DFT results

Formula	Space group	Method	Result
CoIrSb2	P-3m1	r²SCAN	absolute value of the spin moment μS at the Co site (SOC included) 0.75 μ_B
MnPd9Ag2	P4/mmm	r²SCAN	saturation magnetic polarisation Js 0.40 T; spin polarization P at the Fermi energy -28 %
Ba3Zn2Ga9	Immm	r²SCAN	imaginary part of the dielectric constant due to interband transitions at 0.5 eV 91; imaginary part of the dielectric constant due to interband transitions at 0.75 eV 53; imaginary part of the dielectric constant due to interband transitions at 1 eV 39; imaginary part of the dielectric constant due to interband transitions at 1.25 eV 33; imaginary part of the dielectric constant due to interband transitions at 1.5 eV 31; imaginary part of the dielectric constant due to interband transitions at 2 eV 24
Ca2PtAl	No. 160	r²SCAN+rVV10	spectral position of the reflectivity minimum 510 nm; reflectance R(λ_dip) 49 %
Y3Mg3IrCuZn	No. 174	r²SCAN	Re εr at 633 nm wavelength -8.3; optical dielectric constant (imaginary part, 633 nm) 18
CsKTcO4	No. 11	r²SCAN	magnitude of CQ(K) 1.33 MHz; position of the highest-frequency peak in the potassium NQR spectrum 0.686 MHz; principal component of the electric field gradient at the technetium site 12.0 ×10²¹ V/m²; Tc-site field-gradient asymmetry parameter 0.19; magnitude of CQ(Tc) 37.6 MHz; position of the highest-frequency peak in the technetium NQR spectrum 6.24 MHz
C4H20B6N2O14	No. 2	r²SCAN+rVV10	ΔEf -1.27 eV/atom
Nb5WMo4	No. 123	r²SCAN	closest Nb–Mo contact distance 2.78 Å; closest Nb–W contact distance 2.79 Å
V5Mn3	No. 123	r²SCAN	V/N 12.6 A^3/atom
Cs2Na2ThO4	No. 12	r²SCAN	E above hull 0.0 meV/atom; cohesive energy per atom 4.59 eV/atom; D_calc 5.39 g/cm3; formation energy E_f calculated with spin–orbit coupling (SOC) -2.282 eV/atom
Al2Si2O5(OH)4	No. 9	r²SCAN+rVV10	valence-band density-of-states effective mass 20 m0; effective density of states in the valence band at 300 K 2.2e+21 cm^-3; valence-band separation Ev1 − Ev2 0.00 eV
CuTiPS5	No. 2	r²SCAN+rVV10	C45 0.9 GPa; C46 1.1 GPa; C56 3.8 GPa
Hf3NbGa2	No. 65	r²SCAN	unscreened Drude plasma energy 3.43 eV; smallest principal value of unscreened ħω_p 2.90 eV; energy of the lowest plasmon mode 17.30 eV; solar absorptivity of the opaque material 44 %; visible light transmittance of a 10 nm film 21 %; hyperbolic bandwidth 0.00 eV
C13H14N6O3	No. 2	r²SCAN+rVV10	average Bader charge of C 0.28 e; average Bader charge of H 0.05 e; average Bader charge of O -1.18 e; average Bader charge of N -0.13 e
SnGe(PO4)2	C2/m	r²SCAN	effective mass of electrons 0.57 m0
NaBaBO3	No. 12	r²SCAN shifted to the HSE06 gap	RI (long-wavelength limit) 1.71; clamped-ion dielectric permittivity ε(∞) 2.92; refractive index at 589 nm 1.73; long-wavelength refractive-index anisotropy 0.037; birefringence at a wavelength of 589 nm 0.039; Abbe no. 57
SrCeScO4	No. 36	HSE	highest Ce on-site moment magnitude within atom-centered spheres 0.93 μ_B
Ni3Ge2	No. 62	r²SCAN	g(EF) 0.56 per eV per atom
YVB4	Pbam	r²SCAN	reflectance (λ = 450 nm) 45 %; reflectance (λ = 550 nm) 46 %; reflectance (λ = 633 nm) 47 %; reflectance (λ = 650 nm) 48 %
CaMg6Si2	P4/mmm	r²SCAN	Re εr at 633 nm wavelength -8.9; optical dielectric constant (imaginary part, 633 nm) 32
KTl2Pb2Br7	No. 44	r²SCAN+rVV10	average QTAIM atomic volume of K 22.8 Å3; average QTAIM atomic volume of Tl 32.8 Å3; average QTAIM atomic volume of Pb 27.0 Å3; average QTAIM atomic volume of Br 40.6 Å3
BaCaAl4O8	No. 44	r²SCAN	occupation n_5p per Ba atom 5.9; Ba 5p-band center vs. VBM (occupied states) -10.19 eV; occupation n_3p per Al atom 0.7; Al 3p-band center vs. VBM (occupied states) -2.85 eV; occupation n_2p per O atom 5.3; O 2p-band center vs. VBM (occupied states) -1.75 eV
Ba4Hg3Tl	I4/mmm	r²SCAN	Ba 5d PDOS at EF (states/eV/Ba atom) 0.73; Hg 5d PDOS at EF (states/eV/Hg atom) 0.013; Tl 6s PDOS at EF (states/eV/Tl atom) 0.040; Tl 6p PDOS at EF (states/eV/Tl atom) 1.17
Li3InAs2	Ibam	r²SCAN+SOC	SOC-induced split-off energy of the valence band 0.27 eV; VB spin splitting 0.00 meV; spin-splitting coefficient αVB 0.00 eV Å; conduction-band spin splitting 0.00 meV; spin-splitting parameter α of the conduction band 0.00 eV Å